Computed values

We ran harmonic transition-state theory on rev-vdW-DF2 on the reaction SiH3CH3* → CH3* + SiH3* on Si-terminated CoSi2(111) precovered with 2.7 Me-amd per nm² (1.49 nm² cell, Me-amd: N,N'-dimethylacetamidinate) (remark: this method missed its lab check on clean surfaces' barriers; the layer rearranges into a lower form than its reference; the layer has a lower arrangement that the search missed; counts from the reactant's rearranged layer; the top may be too high, as its layer is in a higher form than the reactant's; the barrier may be too low, as DFT didn't follow the whole path) and found that its log₁₀ of the forward rate constant kf (s⁻¹) at 200 °C is -8.7, its log₁₀ of the forward rate constant kf (s⁻¹) at 300 °C is -4.9 and its log₁₀ of the forward rate constant kf (s⁻¹) at 400 °C is -2.2. When the formation of 2 OH* from H2O2* on Mo(110) at a precoverage of 12.5 CO nm⁻² (lateral cell area: 1.12 nm²) is calculated with harmonic transition-state theory on r²SCAN+rVV10//rev-vdW-DF2 (remark: the same calculation in rev-vdW-DF2 missed its lab check on clean surfaces' barriers; no saddle was found on the path), the log₁₀ of the forward rate constant kf (s⁻¹) at 200 °C is 13.0, the log₁₀ of the forward rate constant kf (s⁻¹) at 300 °C is 13.0, the log₁₀ of the forward rate constant kf (s⁻¹) at 400 °C is 13.1 and the log10(k_rev/s⁻¹) at 300 °C, per site at unit coverages is -34.0. When the reaction Al(CH3)3* → Al(CH3)2* + CH3* on Al-terminated θ-CuAl2(001) precovered with 1.1 iPr-amd per nm² (1.83 nm² cell, iPr-amd: N,N'-diisopropylacetamidinate) is calculated with harmonic transition-state theory on optB88-vdW//rev-vdW-DF2 (remark: the same calculation in rev-vdW-DF2 missed its lab check on clean surfaces' barriers), the log₁₀ of the forward rate constant kf (s⁻¹) at 200 °C is 8.0, the log₁₀ of the forward rate constant kf (s⁻¹) at 300 °C is 8.7, the log₁₀ of the forward rate constant kf (s⁻¹) at 400 °C is 9.2, the log10(k_rev/s⁻¹) at 300 °C, per site at unit coverages is 6.8 and the log₁₀ of the reaction probability per gas-surface collision at 300 °C, without blocking by the layer is -0.4. We ran harmonic transition-state theory on r²SCAN+rVV10//rev-vdW-DF2 on the reaction Al(CH3CH(CH2)CH3)2* + CuI* → Al(CH3CH(CH2)CH3)2I* + Cu* on Al/Cu-terminated η2-CuAl(001) (axes b < c < a) (remark: the same calculation in rev-vdW-DF2 missed its lab check on barriers) and found that its log10 k_fwd (s⁻¹ per site, unit coverages) at 200 °C is 5.0, its log10 k_fwd (s⁻¹ per site, unit coverages) at 300 °C is 6.4, its log10 k_fwd (s⁻¹ per site, unit coverages) at 400 °C is 7.3 and its log10(k_rev/s⁻¹) at 300 °C, per site at unit coverages is 10.3. When Cl atom transfer from adsorbed SiCl3CH3 to the Si-terminated Mo5Si3(110) surface, leaving SiCl2CH3* is calculated with harmonic transition-state theory on RPBE//rev-vdW-DF2 (remark: the reactant is unbound in this method, so this means little), the log₁₀ of the forward rate constant kf (s⁻¹) at 200 °C is 2.2, the log₁₀ of the forward rate constant kf (s⁻¹) at 300 °C is 3.9 and the log₁₀ of the forward rate constant kf (s⁻¹) at 400 °C is 5.1. We ran harmonic transition-state theory on RPBE//rev-vdW-DF2 on the reaction ScCp2* → Sc(Cp)* + (Cp)* on Sc/Si-terminated ScSi(010) (axes c < a < b) (remark: DFT didn't follow the whole path) and found that its log₁₀ of the forward rate constant kf (s⁻¹) at 200 °C is 2.9, its log₁₀ of the forward rate constant kf (s⁻¹) at 300 °C is 4.9, its log₁₀ of the forward rate constant kf (s⁻¹) at 400 °C is 6.2 and its log10(k_rev/s⁻¹) at 300 °C, per site at unit coverages is 9.2. We ran harmonic transition-state theory on r²SCAN+rVV10//rev-vdW-DF2 on SiI3N(CH3)2* → N(CH3)2* + SiI3* on the Si-terminated HfSi(210) surface (b < c < a) (remark: the same calculation in rev-vdW-DF2 missed its lab check on barriers; an adsorbate has partly split; it probably has a faster way to split; only an estimate, as no saddle converged) and found that its log₁₀ of the forward rate constant kf (s⁻¹) at 200 °C is 9.0, its log₁₀ of the forward rate constant kf (s⁻¹) at 300 °C is 9.5, its log₁₀ of the forward rate constant kf (s⁻¹) at 400 °C is 9.9 and its log10(k_rev/s⁻¹) at 300 °C, per site at unit coverages is 5.2. We ran harmonic transition-state theory on RPBE//rev-vdW-DF2 on the reaction Zr(CH3O)(MeCp)2(CH3)* + H* → Zr(MeCp)2(CH3)* + CH3OH* on Si-terminated ZrSi2(021) (axes c < a < b) (remark: only an estimate, as no saddle converged) and found that its log10 k_fwd (s⁻¹ per site, unit coverages) at 200 °C is -8.9, its log10 k_fwd (s⁻¹ per site, unit coverages) at 300 °C is -5.1, its log10 k_fwd (s⁻¹ per site, unit coverages) at 400 °C is -2.5 and its log10(k_rev/s⁻¹) at 300 °C, per site at unit coverages is 8.6. We ran harmonic transition-state theory on optB88-vdW//rev-vdW-DF2 on the reaction CH3CH2I* → CH3CHI* + H* on Rh(111) precovered with 3.0 CH2CHCH2 per nm² (1.01 nm² cell) (remark: the same calculation in rev-vdW-DF2 missed its lab check on clean surfaces' barriers; the barrier may be too high, as the path starts above the reactants' lowest state) and found that its log₁₀ of the forward rate constant kf (s⁻¹) at 200 °C is 2.1, its log₁₀ of the forward rate constant kf (s⁻¹) at 300 °C is 3.9 and its log₁₀ of the forward rate constant kf (s⁻¹) at 400 °C is 5.1. We ran harmonic transition-state theory on rev-vdW-DF2 on scission of Zr(CH3)F3* into ZrF3* and CH3* on Al-terminated ZrAl3 (110) in the D0₂₃ (ZrAl3-type) structure (remark: this method missed its lab check on barriers) and found that its log₁₀ of the forward rate constant kf (s⁻¹) at 200 °C is 2.9, its log₁₀ of the forward rate constant kf (s⁻¹) at 300 °C is 4.8, its log₁₀ of the forward rate constant kf (s⁻¹) at 400 °C is 6.2 and its log10(k_rev/s⁻¹) at 300 °C, per site at unit coverages is 8.6. We ran harmonic transition-state theory on RPBE//rev-vdW-DF2 on the surface reaction SiHCl3(ads) → SiCl3(ads) + H(ads) on Ni/Si-terminated NiSi(111) initially covered with PF3 at 2.6 per nm² (lateral cell area: 1.16 nm²) (remark: may be too fast, as any rise to the separated fragments isn't counted; the reactant is unbound in this method, so this means little) and found that its log₁₀ of the forward rate constant kf (s⁻¹) at 200 °C is -3.0, its log₁₀ of the forward rate constant kf (s⁻¹) at 300 °C is -0.4 and its log₁₀ of the forward rate constant kf (s⁻¹) at 400 °C is 1.4. We ran harmonic transition-state theory on r²SCAN+rVV10//rev-vdW-DF2 on the reaction AlH2(iPr-amd)* → AlH2* + iPr-amd* on Co(0001) (iPr-amd: N,N'-diisopropylacetamidinate) (remark: the same calculation in rev-vdW-DF2 missed its lab check on barriers; its magnetic state may differ from rev-vdW-DF2's; only an estimate, as no saddle converged; a reactant or product has no intact minimum; further bonds break past the saddle) and found that its log₁₀ of the forward rate constant kf (s⁻¹) at 200 °C is -2.1, its log₁₀ of the forward rate constant kf (s⁻¹) at 300 °C is 0.3, its log₁₀ of the forward rate constant kf (s⁻¹) at 400 °C is 2.0 and its log10 γ at 300 °C, γ = reaction probability per gas-surface collision is 0.0. We ran harmonic transition-state theory on RPBE//rev-vdW-DF2 on Ir(cyclohexa-1,3-diene)_ads → Ir(cyclo[CH2CHCHCHCHCH])_ads + H_ads on the (211) facet of iridium (chd: 1,3-cyclohexadiene) (remark: the barrier may be far too high, as the path may not begin at the reactant's lowest pose) and found that its log₁₀ of the forward rate constant kf (s⁻¹) at 200 °C is 9.2, its log₁₀ of the forward rate constant kf (s⁻¹) at 300 °C is 9.8, its log₁₀ of the forward rate constant kf (s⁻¹) at 400 °C is 10.3 and its log10(k_rev/s⁻¹) at 300 °C, per site at unit coverages is 4.7. We ran harmonic transition-state theory on rev-vdW-DF2 on the HCOOH* → CHOH* + O* step on the (10-15) facet of Ru precovered with 2.2 TMM per nm² (1.35 nm² cell, tmm: trimethylenemethane) (remark: this method missed its lab check on clean surfaces' barriers; the layer rearranges into a lower form than its reference; an adsorbed state may be short-lived; the layer has a lower arrangement that the search missed; counts from the reactant's rearranged layer; the search may have missed a lower arrangement of the layer) and found that its log₁₀ of the forward rate constant kf (s⁻¹) at 200 °C is 4.5, its log₁₀ of the forward rate constant kf (s⁻¹) at 300 °C is 5.9 and its log₁₀ of the forward rate constant kf (s⁻¹) at 400 °C is 6.9. When the reaction Ni(acac)2* → Ni(CH3C(O)CC(CH3)O)(acac)* + H* on Al/Ni-terminated NiAl(110) precovered with 3.0 C2H5 per nm² (1.64 nm² cell, acac: acetylacetonate) is calculated with harmonic transition-state theory on rev-vdW-DF2 (remark: this method missed its lab check on clean surfaces' barriers; may be too fast, as any rise to the separated fragments isn't counted), the log₁₀ of the forward rate constant kf (s⁻¹) at 200 °C is -7.7, the log₁₀ of the forward rate constant kf (s⁻¹) at 300 °C is -4.4 and the log₁₀ of the forward rate constant kf (s⁻¹) at 400 °C is -2.1. We ran harmonic transition-state theory on rev-vdW-DF2 on the reaction Hf(N(CH3)2)2(NH3)* → Hf(HN(CH3)2)(N(CH3)2)(NH2)* on Hf/N-terminated HfN(100) (remark: this method missed its lab check on barriers; further bonds break past the saddle) and found that its log₁₀ of the forward rate constant kf (s⁻¹) at 200 °C is 3.1, its log₁₀ of the forward rate constant kf (s⁻¹) at 300 °C is 4.8, its log₁₀ of the forward rate constant kf (s⁻¹) at 400 °C is 5.9 and its log10 of the reverse rate coefficient in s⁻¹ at 300 °C is 4.9. We ran harmonic transition-state theory on rev-vdW-DF2 on the reaction Si3H8* → SiH3SiH2SiH2* + H* on Si-terminated tetragonal MoSi2(112) precovered with 9.7 CO per nm² (1.24 nm² cell) (remark: this method missed its lab check on clean surfaces' barriers; the surface itself rearranges; the layer rearranges into a lower form than its reference; the layer has a lower arrangement that the search missed; counts from the reactant's rearranged layer; the top may be too high, as its layer is in a higher form than the reactant's; may include a further rebuilding of the surface) and found that its log₁₀ of the forward rate constant kf (s⁻¹) at 200 °C is -5.3, its log₁₀ of the forward rate constant kf (s⁻¹) at 300 °C is -2.2 and its log₁₀ of the forward rate constant kf (s⁻¹) at 400 °C is 0.0. When the dissociation step *Si3H8 → *SiH3SiH2 + *SiH3 on the (0001) facet of Ti5Si3 terminated by both Si and Ti is calculated with harmonic transition-state theory on rev-vdW-DF2 (remark: this method missed its lab check on barriers; the program warned about an electronic state; it probably has a faster way to split; no saddle, as the path falls straight to the products), the log₁₀ of the forward rate constant kf (s⁻¹) at 200 °C is 12.5, the log₁₀ of the forward rate constant kf (s⁻¹) at 300 °C is 12.3, the log₁₀ of the forward rate constant kf (s⁻¹) at 400 °C is 12.2, the log10(k_rev/s⁻¹) at 300 °C, per site at unit coverages is -4.7 and the log10 γ at 300 °C, γ = reaction probability per gas-surface collision is 0.0. When the reaction AlH3(N(CH3)3)* → AlH3* + N(CH3)3* on Al/Ir-terminated IrAl(110) precovered with 6.8 Cl per nm² (1.02 nm² cell) is calculated with harmonic transition-state theory on optB88-vdW//rev-vdW-DF2 (remark: the same calculation in rev-vdW-DF2 missed its lab check on clean surfaces' barriers; it may split as it lands; may be too fast, as any rise to the separated fragments isn't counted), the log₁₀ of the forward rate constant kf (s⁻¹) at 200 °C is 5.6, the log₁₀ of the forward rate constant kf (s⁻¹) at 300 °C is 7.1 and the log₁₀ of the forward rate constant kf (s⁻¹) at 400 °C is 8.2. When AlH3(N(CH3)3)* decomposition to AlH3* and N(CH3)3* over Pt(111) is calculated with harmonic transition-state theory on RPBE//rev-vdW-DF2 (remark: the path may rise further; it probably has a faster way to split; only an estimate, as no saddle converged; further bonds break past the saddle; the reactant is unbound in this method, so this means little), the log₁₀ of the forward rate constant kf (s⁻¹) at 200 °C is 8.0, the log₁₀ of the forward rate constant kf (s⁻¹) at 300 °C is 8.7 and the log₁₀ of the forward rate constant kf (s⁻¹) at 400 °C is 9.3. We ran harmonic transition-state theory on r²SCAN+rVV10//rev-vdW-DF2 on HCl* → Cl* + H* on Si-terminated Mo3Si(110) with 8.9 Cl/nm² preadsorbed (lateral cell area: 1.35 nm²) (remark: the same calculation in rev-vdW-DF2 missed its lab check on clean surfaces' barriers; the layer rearranges into a higher form than its reference, and a lower one may exist) and found that its log₁₀ of the forward rate constant kf (s⁻¹) at 200 °C is -1.7, its log₁₀ of the forward rate constant kf (s⁻¹) at 300 °C is 0.5, its log₁₀ of the forward rate constant kf (s⁻¹) at 400 °C is 2.1, its log10(k_rev/s⁻¹) at 300 °C, per site at unit coverages is 2.6 and its log₁₀ of the reaction probability per gas-surface collision at 300 °C, without blocking by the layer is -11.0. When MoO(NH2)Cl3_ads + H_ads → MoO(NH2)Cl2_ads + HCl_ads on Mo2N(001) (β phase, Mo/N-terminated) is calculated with harmonic transition-state theory on rev-vdW-DF2 (remark: this method missed its lab check on barriers; a much lower path may exist; the path's real top is probably higher; only an estimate, as no saddle converged), the log10 k_fwd (s⁻¹ per site, unit coverages) at 200 °C is -33.9, the log10 k_fwd (s⁻¹ per site, unit coverages) at 300 °C is -25.6, the log10 k_fwd (s⁻¹ per site, unit coverages) at 400 °C is -19.8 and the log10(k_rev/s⁻¹) at 300 °C, per site at unit coverages is -16.5. When the elementary step CH2CH* → CH2C* + H* at the Al/Ru-terminated (110) surface of RuAl is calculated with harmonic transition-state theory on optB88-vdW//rev-vdW-DF2 (remark: the same calculation in rev-vdW-DF2 missed its lab check on barriers), the log₁₀ of the forward rate constant kf (s⁻¹) at 200 °C is 10.1, the log₁₀ of the forward rate constant kf (s⁻¹) at 300 °C is 10.7, the log₁₀ of the forward rate constant kf (s⁻¹) at 400 °C is 11.2 and the log10(k_rev/s⁻¹) at 300 °C, per site at unit coverages is 6.4. When the reaction Al(CH3CH(CH2)CH3)3Cl* + NiCl* → Al(CH3CH(CH2)CH3)2Cl* + Ni(CH3CH(CH2)CH3)Cl* on Al-terminated Ni2Al3(10-11) is calculated with harmonic transition-state theory on optB88-vdW//rev-vdW-DF2 (remark: the same calculation in rev-vdW-DF2 missed its lab check on barriers; the saddle is only one stage's, and another may be higher; DFT didn't follow the whole path; the saddle is mainly another motion than the bond's breaking), the log10 k_fwd (s⁻¹ per site, unit coverages) at 200 °C is 5.2, the log10 k_fwd (s⁻¹ per site, unit coverages) at 300 °C is 6.5, the log10 k_fwd (s⁻¹ per site, unit coverages) at 400 °C is 7.4 and the log10(k_rev/s⁻¹) at 300 °C, per site at unit coverages is 1.1.